With PBEsol, we obtain for a (100) film of Mg$_{3}$H$_{2}$Cl$_{4}$ (~7 Å thick, indexed on the ordered crystal's axes, outermost Cl replaced by I) a calculated smallest direct gap of 2.487 eV.
Calculations on a (010)-oriented surface of Ca$_{3}$SrO$_{4}$ (No. 12) (thickness t = 6.9 Å) with HSE06@PBE yield a calculated smallest direct gap of 3.534 eV.
With PBE0@PBE, we obtain for a (010)-oriented surface of AlGaB$_{2}$N$_{4}$ (No. 8) (thickness t = 5.7 Å) a calculated smallest direct gap of 4.474 eV.
Calculations on a (11$\bar{2}$0)-oriented surface of B$_{2}$NP (No. 160) (thickness t = 8.6 Å) with r²SCAN yield a calculated smallest direct gap of 1.339 eV.